Crystal, Symmetry, Method, Theoretical Eg^dir [eV]
Na2CdO2, I4/mmm, r²SCAN+rVV10, 1.754
HgZnS2, R3m, AM05, 0.289